When the (20-3) face of Hf$_3$C$_2$O (#12) is calculated with GGA-PBEsol, the surface energy is 2.0 J/m2.
We ran r²SCAN on the (10-11) face of NiAs-type ScTe and found that its surface energy is 0.8 J/m2.
We ran r2SCAN+rVV10 on the (10-11) face of Ga$_2$Ac$_2$Te (#166) and found that its surface energy is 1.1 J/m2.
We ran r2SCAN+rVV10 on the (113) face of Cu$_2$YSb$_2$ (#129) and found that its surface energy is 0.5 J/m2.
We ran r2SCAN+rVV10 on the (102) face of Y$_2$RaO$_2$ (#139) and found that its surface energy is 0.8 J/m2.
We ran r2SCAN+rVV10 on the (010) face of Zn$_6$Rh (#65) and found that its surface energy is 1.2 J/m2.
When the (001) face of ZnZr$_3$N (#63) is calculated with r2SCAN+rVV10, the surface energy is 2.2 J/m2.
When the (001) face of LiKS (#129) is calculated with r²SCAN, the surface energy is 0.2 J/m2.
When the (100) face of CaBe2Ge2-type Ir$_2$GdSi$_2$ is calculated with r2SCAN+rVV10, the surface energy is 2.1 J/m2.
When the (130) face of Zn$_5$SeS$_4$ (#82) is calculated with r2SCAN+rVV10, the surface energy is 0.8 J/m2.
We ran r²SCAN on the (100) face of Tl$_2$GeO$_3$ (#36) and found that its surface energy is 0.1 J/m2.
We ran r2SCAN+rVV10 on the (001) face of arsenopyrite-type RuSbS and found that its surface energy is 1.4 J/m2.
We ran r²SCAN on the (001) surface of GaAl7N8 (Cm) and found that its surface energy is 2.3 J/m2.
When the (111) face of NiNdSi$_2$ (#63) (NSP calculation) is calculated with r²SCAN, the surface energy is 1.5 J/m2.
When the (21-31) face of Fe$_4$GdB (#191) is calculated with r²SCAN, the surface energy is 2.3 J/m2.
When the (010) surface of CaCuAl4 (Cmcm) is calculated with r2SCAN+rVV10, the surface energy is 1.2 J/m2.
When the (331) surface of MgCo2O4 (Fd-3m) (no spin) is calculated with r²SCAN (remark: may be polar), the surface energy is 2.4 J/m2.
When the (230) face of InCa$_2$SbN$_4$ (#31) is calculated with r²SCAN, the surface energy is 0.8 J/m2.
When the (100) face of GaCdCuS$_3$ (#8) is calculated with r2SCAN+rVV10 (remark: may be polar), the surface energy is 0.7 J/m2.
We ran GGA-PBEsol on the (21-30) face of Ru$_3$YB$_2$ (#191) and found that its surface energy is 2.6 J/m2.
We ran r²SCAN on the (001) face of Ga$_3$Co (#136) (NSP calculation) and found that its surface energy is 1.2 J/m2.
We ran r2SCAN+rVV10 on the (100) surface of Sr3AlAs3 (Cmce) and found that its surface energy is 0.6 J/m2.
When the (201) face of HfY$_3$N$_4$ (#65) is calculated with r²SCAN, the surface energy is 1.2 J/m2.
We ran r²SCAN on the (101) face of La$_3$Si$_2$O (#15) and found that its surface energy is 0.8 J/m2.